Task: estimate the DFT (r2SCAN) result for Ba3InGaSn2 in Imm2.
Answer: density of states at the Fermi energy including spin-orbit interaction 0.35 per eV per atom

Q: What does DFT (r2SCAN) give for Mn2Pt3Cu3 in Pmmm?
A: The density of states at the Fermi energy including spin-orbit interaction is 0.27 per eV per atom and the E_coh with spin-orbit coupling is 4.59 eV per atom.

Task: estimate the DFT (r2SCAN) result for SrPdSn3 in I4mm.
Answer: density of states at the Fermi energy including spin-orbit interaction 0.35 per eV per atom

Q: What does r²SCAN+rVV10 give for CsCuCrTeSe2 in P2_1/m?
A: The density of states at the Fermi energy including spin-orbit interaction is 0.27 per eV per atom.

Task: estimate the DFT (r2SCAN) result for ScMgAu2Al2 in P-3m1.
Answer: density of states at the Fermi energy including spin-orbit interaction 0.36 per eV per atom

Q: What does DFT (r2SCAN) give for NpSn3 in Pm-3m?
A: The density of states at the Fermi energy including spin-orbit interaction is 0.63 per eV per atom.

Task: estimate the DFT (r2SCAN) result for NiPdTe3 in Cmc2_1.
Answer: density of states at the Fermi energy including spin-orbit interaction 0.54 per eV per atom

Task: estimate the DFT (r2SCAN) result for ZrIrPdGa in F-43m.
Answer: density of states at the Fermi energy including spin-orbit interaction 0.51 per eV per atom